Computed values

Compound & Space group & Case & Theory & Remark & Substitution energy [eV] \\
\hline
9R-BaO3Ru & R-3m & F at the O position (site 2 of 2), 1 out of 18 & WC & doubtful: it includes the strain energy of another functional's geometry & -0.79 \\
IrOTi3 & Cmcm & Mn at the Ir position, 1 out of 6 & r²SCAN & - & 1.74 \\
GeNiPd & P4/nmm & Mn at the Ni position, 1 out of 8 & PET-OMat-S (machine-learned potential) & - & 0.87 \\
AlCNbZr & P-3m1 & Sn at the Al position, 1 out of 8 & GGA-PBEsol & - & -0.56 \\
ordered ZnS0.2Se0.4Te0.4 & Cm & P at the Se position (site 1 of 2), 1 out of 6 & vdW-DF3-opt2 & doubtful: it includes the strain energy of another functional's geometry & 1.49 \\
Na2PtTe2 & Cmc21 & I substituting for Te (5-fold site), 1 in 12 & SevenNet-l3i5 (machine-learned potential) & - & -0.07 \\
Cs2Ge3Te5 & C2/m & Sr at the Cs position, 1 out of 6 & HSE06 & - & -0.81 \\
thortveitite-type In2O7Si2 & - & Zr at the In position, 1 out of 8 & r²SCAN & - & -3.31 \\